## monoclinic Y₃Sc₅N₈ (space group C2/m), point defect V_Sc (q = 0) (site 1 of 3), 32-atom host supercell
r2SCAN+D3(BJ)-ATM results
remark: doubtful: the moment doesn't fit the electron count, so bands are partly filled on this k-mesh
net magnetic moment of the simulation cell (spin only): 2.8 μ_B
largest local magnetic moment (spin contribution): 0.465 μ_B

## monoclinic CuO₂F₂ (space group C2/m), point defect Sn_Cu, dopant: Sn, 25%
r2SCAN+D3(BJ)-ATM results
net magnetic moment of the simulation cell (spin only): 9 μ_B
largest local magnetic moment (spin contribution): 0.657 μ_B

## Th3P4-type hafnium(IV) nitride, point defect Mn_Hf, dopant: Mn, 16.7%
PBEsol results
net magnetic moment of the simulation cell (spin only): 3 μ_B
largest local magnetic moment (spin contribution): 2.394 μ_B

## trigonal Sr₃Ga₃Ge₂TaO₁₄ (space group P321), point defect In_Ge, 1/4 substitution
PBEsol results
net magnetic moment of the simulation cell (spin only): 1 μ_B
largest local magnetic moment (spin contribution): 0.282 μ_B

## orthorhombic In₂Al₂P₃As (space group Cmm2), point defect Fe_Al, 1/8 substitution
r2SCAN+rVV10 results
net magnetic moment of the simulation cell (spin only): 5 μ_B
largest local magnetic moment (spin contribution): 3.587 μ_B

## monoclinic CrSeI (space group P2₁/m), point defect S_Se, 1/8 substitution
vdW-DF-cx+U results
net magnetic moment of the simulation cell (spin only): 24 μ_B
largest local magnetic moment (spin contribution): 3.353 μ_B

## monoclinic Ge₂S₃Se (space group Cm), point defect As_Se, 1/6 substitution
r2SCAN+D3(BJ) results
net magnetic moment of the simulation cell (spin only): 1 μ_B
largest local magnetic moment (spin contribution): 0.450 μ_B

## dreyerite (bismuth orthovanadate), point defect W_V, 1/6 substitution
PBEsol+U results
net magnetic moment of the simulation cell (spin only): 1.002 μ_B
largest local magnetic moment (spin contribution): 0.498 μ_B

## rhombohedral Ti₄SnTe₈ (space group R-3m), point defect V_Ti (q = 0) (site 2 of 2), 26-atom host supercell
LDA results
remark: doubtful
net magnetic moment of the simulation cell (spin only): 0.015 μ_B
largest local magnetic moment (spin contribution): 0.012 μ_B

## lacroixite (NaAlPO₄F), point defect Si_P, 1/4 substitution
LDA results
net magnetic moment of the simulation cell (spin only): 1 μ_B
largest local magnetic moment (spin contribution): 0.330 μ_B

## Cs2US4 (space group I4/mmm), Nb substituting for U, 1 in 5
HSE06 results
remark: doubtful
net magnetic moment of the simulation cell (spin only): 1 μ_B

## Cu2ZnSiS4 (space group Pmn21), In substituting for Zn, 1 in 4
r2SCAN+D3(BJ) results
net magnetic moment of the simulation cell (spin only): 1 μ_B
largest local magnetic moment (spin contribution): 0.246 μ_B